According to HSE06 (VASP, on relaxed structures, mesh: 4), Si hopping along Si⁰-Si²⁺-O at a Si(001)/SiO2 interface, model A (entry 22: Si-Si 2.38 Å, Si-O-Si 139°) has a formation energy relative to the atom in crystalline Si of 3.94 eV.